DFT results

According to RPBE, a Si dangling bond (backed by three Si) near the interface of HfO2/SiO2 on Si(001) (0.6 Å into the Si from interface 4, the lower (001) face of Si against SiO2, total charge 0, reaction: Si-H → bare Si + H on a nearby anion) (remark: one path at one site in one model; the products have a lower arrangement; the same calculation in HSE06 missed its lab check) has a back-reaction barrier, Eb,rev of 0.17 eV and a total-energy change from initial to final state of 1.89 eV.
At the r2SCAN level, an O vacancy close to the interface of a HfO2/SiO2 gate stack on Si0.75Ge0.25(001) biaxially strained to match Si (1.2 Å into the amorphous SiO2 from interface 1, the upper (001) face of Si0.75Ge0.25 against SiO2, total charge +1, reaction: among the atoms of Si-H-Si, a step that breaks Si-H and forms O-H) (remark: one path at one site in one model; a more direct path may be much lower; the products have a lower arrangement; not checked against measurements) shows a back-reaction barrier, Eb,rev of 1.08 eV.
According to RPBE//r2SCAN+rVV10, the etch step (*N)2SiF2 + HCOOH(g) → (*N)SiF2(OCHO) + *NH (HCOOH breaking the Si-N back bond; once the site has reacted with 1 HF; the site also has a dative bond to *NH2) on NH2/NH-terminated β-Si3N4(0001) (6.0 NH2/nm², 6.0 NH/nm²) (cell area 1.50 nm²) (remark: r2SCAN+rVV10 missed its lab check on barriers; other bonds change too) has a back-reaction barrier of 4.25 eV.
At the RPBE//r2SCAN+rVV10 level, the reaction AsH2* + H* → AsH* + H2(g) (elimination from an adsorbed fragment; the group's H leaves with the other site's H) at the two atoms of one dimer (Ge-AsH2 and Ge-H) on otherwise H-covered Si(001)-2×1 (2.36 nm² cell) (remark: not checked against measurements; a spin crossing wasn't calculated; the path's product lies well above the lowest) shows a reverse activation energy from the adsorbed products of 0.06 eV.
According to HSE06-D3(BJ)//r2SCAN+rVV10, the etch step (*Si)SiF3 + HF(g) + HF(g) → *SiH + HF(g) + SiF4(g) (HF breaking the last Si-Si back bond, with a second HF as the proton's relay; once the site has reacted with 2 HF) on Si(110):H (1 H per top Si) (cell area 1.25 nm²) (remark: r2SCAN+rVV10 missed its lab check on barriers; may include the relief of strain in an etched pit) has a reverse energy barrier ΔE‡ relative to an intermediate of 4.29 eV.
At the RPBE//r2SCAN+rVV10 level, the etch step *Co + *Br → CoBr(g) (the Co is an adatom, and takes Br from the terrace) on (0001) surface of cobalt carrying 1.2 Br per nm² on the terrace (0.84 nm² supercell) (remark: not checked against measurements; the product is barely a minimum) shows a reverse activation energy from the adsorbed products of 0.02 eV.
At the HSE06-D3(BJ)//r2SCAN+rVV10 level, the etch step *HfF4 + *O + HF(g) + HF(g) → *HfF4-F + *O-H + HF(g) (HF splitting its H-F bond over HfF4 and O, with a second HF as the proton's relay) on amorphous HfO2 with 6.7 F/nm² (bonded neighbors of one Hf in the initial state: O (1.96, 2.03, 2.03 Å), F (2.16, 2.18, 2.25, 2.43 Å), lateral cell area 1.19 nm²) (remark: not checked against measurements; a barrierless path may exist; a higher saddle may lie on the way; one patch of a glass that a learned potential made; one site of one small amorphous model; other bonds change too; the product isn't quite the equation's; the saddle covers only a later part of the step; the saddle covers only part of the step; the saddle may be that of another motion; the surface is metastable, as it has a lower form) shows a reverse activation energy from the adsorbed products of 0.02 eV.
According to HSE06, a regular O atom near the interface of amorphous Al2O3 on bixbyite In2O3(001) (3.1 Å into the amorphous Al2O3 from interface 2, total charge +1, reaction: O-H → H on another O, sought towards the channel's middle) (remark: one path at one site in one model; may include a change elsewhere in the stack; the products have a lower arrangement; not checked against measurements) has a back-reaction barrier, Eb,rev of 0.66 eV and a total-energy change from initial to final state of -0.03 eV.